When Co3Zn2Si (cobalt zinc silicide) (No. 164) is calculated with GGA-PBEsol, the density of states within about 0.2 eV of the Fermi level is 0.397 states/eV per atom.
We ran GGA-PBEsol on Ca3ZnO (Pm-3m) (-2% biaxial strain in the (110) plane) and found that its density of states within about 0.2 eV of the Fermi level is 0.694 states/eV per atom, its energy relative to the unstrained cell is 6.007 meV/atom and its mean in-plane stress, positive in tension is -2.264 GPa.
When AsTe2 (No. 166) (lattice fixed to that of AsSe2) is calculated with HSE06+D3(BJ), the density of states within about 0.2 eV of the Fermi level is 0.406 states/eV per atom.
We ran r²SCAN+SOC on AgPd2Zn (Fm-3m) (started as I4/mmm) and found that its density of states within about 0.2 eV of the Fermi level is 0.192 states/eV per atom, its mean Fermi velocity is 9.427 10⁵ m/s and its energy relative to the Fm-3m structure is 0.11 meV/atom.
When intermetallic NbAu2 (No. 191) (ε_biax = +3% in the (0001) plane) is calculated with HSE (remark: doubtful), the density of states within about 0.2 eV of the Fermi level is 0.200 states/eV per atom and the mean Fermi velocity is 8.082 10⁵ m/s.
When Hf2Ti2Mn3Ir (Pmmm) (+1.6% biaxial strain in the (100) plane) is calculated with r²SCAN (remark: doubtful), the density of states within about 0.2 eV of the Fermi level is 0.662 states/eV per atom, the spin polarisation near the Fermi level is -74.48 % and the largest spin moment on one atom is 1.254 μB.
We ran OFR2 on MnB4 (Immm) (+0.5% biaxial strain in the (001) plane) and found that its density of states within about 0.2 eV of the Fermi level is 0.120 states/eV per atom, its spin polarisation near the Fermi level is -20.79 % and its largest spin moment on one atom is 0.624 μB.
We ran PBEsol+SOC on Co7Pt (Fm-3m) and found that its density of states within about 0.2 eV of the Fermi level is 1.153 states/eV per atom, its largest spin moment on one atom is 1.764 μB and its largest orbital moment on one atom, in size is 0.077 μB.
We ran GGA-PBEsol on WC-type TaC (P-6m2) and found that its density of states within about 0.2 eV of the Fermi level is 0.813 states/eV per atom, its mean Fermi velocity is 3.738 10⁵ m/s, its shear modulus (Hill average) is 147.0 GPa, its Young's modulus (Hill average) is 380.9 GPa, its elastic constant C11 is 536.7 GPa and its elastic constant C12 is 182.8 GPa. When TaC (B1, Fm-3m) is measured, the shear modulus is 220 GPa (300 K). When TaC (Fm-3m) is measured, the Young's modulus is 560 GPa.
We ran r²SCAN on intermetallic Rh3IrAl4 (No. 123) (ε_biax = +2% in the (110) plane) and found that its density of states within about 0.2 eV of the Fermi level is 0.308 states/eV per atom, its energy relative to the unstrained cell is 12.90 meV/atom and its mean in-plane stress, positive in tension is 7.411 GPa.
We ran MGGAC on intermetallic Fe2Cu4InGa (No. 123) and found that its density of states within about 0.2 eV of the Fermi level is 0.562 states/eV per atom, its spin polarisation near the Fermi level is -49.09 % and its largest spin moment on one atom is 2.903 μB.
We ran HSE on intermetallic VCu3 (No. 194) (lattice fixed to that of VPd3) and found that its density of states within about 0.2 eV of the Fermi level is 0.344 states/eV per atom, its spin polarisation near the Fermi level is -4.88 % and its largest spin moment on one atom is 2.611 μB.